{"compound": "BaScAu", "space_group": "P4/nmm", "system": "(100) surface, 12.0 Å film", "method": "HSE06", "DOS within ~0.2 eV of E_F [states/eV per atom]": 0.974}
{"compound": "Ni3Co", "space_group": "P4/mmm", "system": "(110) facet, 3.5 Å film", "method": "vdW-DF2", "total magnetic moment per atom [μ_B/atom]": 1.0}